## CuC12N4H8Br2 (space group P-1, #2)
r²SCAN+rVV10 results
E_f: 0.0 eV per atom

## SrPO3F (space group P21/c, #14)
r2SCAN meta-GGA results
energy separation between the two highest valence bands: 0.00 eV

## Yb2Cu2Al (space group Immm)
r2SCAN meta-GGA results
average Yb Bader charge: 1.24 e
average Cu Bader charge: -1.26 e
average Al Bader charge: 0.03 e

## C4H6N3NaO6 (space group P21/c, #14)
r²SCAN+rVV10 results
E_f: -0.8 eV per atom

## CrMn2Ru3 (space group C2/c, #15)
r2SCAN meta-GGA results
net magnetic moment μ: 0.0 μB per atom

## C10H10Br6N2O2U (space group P-1, #2)
HSE06 hybrid DFT results
calculated lowest direct bandgap: 3.69 eV
calculated electronic band gap E_g with SOC included: 3.30 eV
calculated smallest direct gap including spin–orbit coupling (SOC): 3.32 eV

## Y6GeTe3S2 (space group C2/m)
r²SCAN+rVV10 results
average interband contribution to Im(ε) in the 800–2500 nm range: 12

## CuZnP2O7 (space group P-1, #2)
r2SCAN meta-GGA results
hole effective mass along [1−1−1]: 8.8 m_0
hole effective mass at 16° from [110]: 48 m_0

## Ta2W (space group I4/mmm)
r2SCAN meta-GGA results
plasma energy ħω_p: 6.96 eV
RMS Fermi velocity: 5.96 ×10⁵ m/s
ρ·λ: 6.43 ×10⁻¹⁶ Ω m²
min. plasma freq.: 5.74 eV
plasma frequency along the direction where it is highest: 7.50 eV
ρλ along the most favorable axis: 5.48 ×10⁻¹⁶ Ω m²

## La2Rh4PdSb3 (space group P-4m2, #115)
r2SCAN meta-GGA results
imaginary part of the dielectric constant due to interband transitions at 0.5 eV: 52
imaginary part of the dielectric constant due to interband transitions at 0.75 eV: 38
imaginary part of the dielectric constant due to interband transitions at 1 eV: 32
imaginary part of the dielectric constant due to interband transitions at 1.25 eV: 24
imaginary part of the dielectric constant due to interband transitions at 1.5 eV: 22
imaginary part of the dielectric constant due to interband transitions at 2 eV: 15

## KVO2(SO4)·3H2O (space group P21, #4)
r2SCAN meta-GGA results
second-order elastic constant C46: -2.0 GPa

## Mg8Au6Al (space group R-3, #148)
r2SCAN meta-GGA results
average Bader volume of Mg: 6.8 Å3
average Bader volume of Au: 38.3 Å3
average Bader volume of Al: 9.5 Å3

## Ba3Mn2TiO9 (space group P63/mmc)
r²SCAN+U shifted to the HSE06 gap results
refractive index perpendicular to the c axis at 589 nm: 2.39
refractive index at 589 nm for light polarized along c: 2.48

## InAl2N3 (space group Cmc21, #36)
r2SCAN meta-GGA results
d_NN(Al–N): 1.89 Å
d_NN(In–N): 2.16 Å

## CoIr6Pt (space group C2/m, #12)
r2SCAN meta-GGA results
electric field gradient V_zz at Co: 1.18 ×10²¹ V/m²
η_Q(Co): 0.54
size of the Co NMR quadrupolar coupling C_Q: 12.0 MHz
frequency of the uppermost Co NQR line: 2.50 MHz

## Ag5Se (space group P-62m)
r2SCAN meta-GGA results
imaginary part of the dielectric constant due to interband transitions at 0.5 eV: 22
imaginary part of the dielectric constant due to interband transitions at 0.75 eV: 24
imaginary part of the dielectric constant due to interband transitions at 1 eV: 23
imaginary part of the dielectric constant due to interband transitions at 1.25 eV: 24
imaginary part of the dielectric constant due to interband transitions at 1.5 eV: 19
imaginary part of the dielectric constant due to interband transitions at 2 eV: 15